With r²SCAN+D3(BJ), we obtain for monoclinic ordered In1.5Ga0.5Te5 (No. 8) a formation energy of -0.3 eV/atom. With HSEsol, we obtain for a thin (11-20)-oriented layer of RuMoGe (roughly 8 angstroms thick, using the ordered phase's crystallographic axes, outermost ruthenium atoms replaced by palladium) an electronic density of states near the Fermi level (within about 0.2 eV) of 0.548 states/eV per atom. Calculations on the trigonal Nb2TiZrN4(11-20) surface (No. 156) (6.0-Å-thick slab) with r2SCAN yield an electronic density of states near the Fermi level (within about 0.2 eV) of 0.586 states/eV per atom. With r²SCAN+D3(BJ), we obtain for monoclinic ZnTa2Cl6 (No. 12) a mean atomic volume of 20 A^3/atom. With B3LYP, we obtain for Pb_Sn (next to 1 Ge and 3 Si) in triclinic ordered Si0.5Ge0.1875Sn0.3125 (No. 1) (1 in every 10 substituted) a theoretical largest gap near EF of 0.769 eV and a theoretical HOMO-LUMO gap of 0.769 eV. Calculations on monoclinic Lu4Te3S3O (No. 5) with PBEsol yield a median photon energy of the optical transitions of 3.614 eV. With PBEsol, we obtain for Al_Pt in tetragonal Ga4Zn3PtBa2 (No. 115) (1 in every 4 substituted) an electronic density of states near the Fermi level (within about 0.4 eV) of 0.484 states/eV per atom. With r2SCAN, we obtain for Li_i^{0} in rhombohedral SnSrK2Cl6 (No. 146) (30-atom supercell, elemental reference states) a formation enthalpy of -0.4 eV. With PBEsol, we obtain for F_O (site 3 of 3) in orthorhombic LiRb2AsO4 (No. 36) (1 in every 24 substituted) (remark: doubtful: the cell isn't fully relaxed) a substitution energy of 0.2 eV. Calculations on the tetragonal InKTe2(100) surface (No. 140) (12.8-Å-thick slab) with HSE06 yield a theoretical direct band gap of 2.146 eV. With r²SCAN+D3(BJ), we obtain for Al_Mg^{0} in orthorhombic Al2InMgSr (No. 44) (25-atom supercell, elemental reference states) a formation enthalpy of 0.1 eV. Calculations on Sb_Sc^{0} in monoclinic ScK2SbTe4 (No. 10) (32-atom supercell, elemental reference states) with PBEsol yield a formation enthalpy of 3.0 eV. With LDA, we obtain for trigonal CrMoW3N5 (No. 156) an electronic density of states near the Fermi level (within about 0.4 eV) of 0.621 states/eV per atom. Calculations on Mn_Ni^{0} in double perovskite NiMnBi2O6 (No. 14) (40-atom supercell) with r2SCAN yield a mean outward displacement of first-shell atoms from the defect site of -0.012 Å and a largest displacement magnitude among host-lattice atoms of 0.035 Å. With PBEsol, we obtain for trigonal PbLi2F6 (No. 162) an electron effective mass m* of 0.84 m0. With HSE06, we obtain for N_O (1-fold site) in trigonal Mo2InRbO8 (No. 164) (1 in every 24 substituted) a theoretical largest gap near EF of 2.865 eV, a theoretical HOMO-LUMO gap of 1.542 eV, a total spin moment ms of the cell of 1 Bohr magnetons and a maximum site-projected spin moment of 0.561 Bohr magnetons. With HSE06, we obtain for the monoclinic PdCsBr3(010) surface (No. 12) (10.7-Å-thick slab) a theoretical band gap of 2.9 eV. With PBEsol, we obtain for F substituting for C (site 3 of 5) in HfZr3MoC5 (R3m) (1 in 15) an electronic density of states near the Fermi level (within about 0.4 eV) of 0.273 states/eV per atom. Calculations on Ta_Zr in hexagonal SnCu2Zr (No. 194) (1 in every 8 substituted) with SevenNet-l3i5 (machine-learned potential) yield a substitution energy of 1.8 eV. With evGW0@r²SCAN, we obtain for a sheet of HgTeSe2 (C2/m) (2 layers) a theoretical band gap of 1.9 eV. With r2SCAN, we obtain for Ta_Nb^{0} in hexagonal ordered Ta0.6Nb0.4N (No. 187) (40-atom supercell, elemental reference states) a formation enthalpy of 0.0 eV. With PET-MAD-S 1.6 (machine-learned potential), we obtain for orthorhombic SnCdAsSb (No. 24) a mean atomic volume of 31 A^3/atom. With r²SCAN+D3(BJ)+SOC, we obtain for V_C^{0} (next to 5 Ta and 1 Zr) in tetragonal Ta3ZrC4 (No. 139) (40-atom supercell) an electronic density of states near the Fermi level (within about 0.4 eV) of 0.290 states/eV per atom. With HSE12s, we obtain for the trigonal Pt2YBaP2(11-20) surface (No. 164) (6.2-Å-thick slab) (remark: doubtful: it includes the strain energy of another functional's geometry) a γ_surf of 1.2 J m⁻². With r²SCAN+D3(BJ), we obtain for S_Sn^{0} (site 2 of 2) in trigonal Sn3Zr2S10 (No. 164) (45-atom supercell) a mean outward displacement of first-shell atoms from the defect site of -0.093 Å and a largest displacement magnitude among host-lattice atoms of 0.097 Å. With r2SCAN, we obtain for the rhombohedral Cu3Pt3Co(11-20) surface (No. 160) (6.6-Å-thick slab) (remark: doubtful) a workfunction of 4.8 eV. Calculations on a two-dimensional crystal of trigonal AgNbTaS4 (No. 156) (2L) with r²SCAN+D3(BJ)-ATM (remark: doubtful) yield a workfunction of 6.0 eV. With r2SCAN, we obtain for Tl_Sn in cubic SnPdScLi (No. 216) (1 in every 8 substituted) a lattice parameter along the a axis of 6.503 Å, a ⟨d⟩ from the doped site to its 8 NNs of 2.834 Å and a relative change in volume per atom of 0.427 %. With r2SCAN, we obtain for Bi_In^{0} (site 1 of 3) in rhombohedral Bi3In4 (No. 148) (28-atom supercell, In-rich conditions) a formation enthalpy of 0.4 eV. Calculations on NaH2I (P21/m) with HSE06+D3 yield an avg. interlayer spacing of 9.492 Å. With HSE06, we obtain for tetragonal SbGaO2Se (No. 99) a theoretical band gap of 1.6 eV. With PBEsol, we obtain for a thin (100)-oriented layer of GaPtMg2Sr (thickness of about 9 Å, with substitution of the outermost Ga by In) a workfunction of 3.5 eV.